DFT results

zinc-blende GeSi, Zr-on-Si substitution
functional: DD-RSH-CAM
shortest Zr–Ge bond length, q = 0: 2.55 Å
Zr off-site displacement, q = 0: 1.09 Å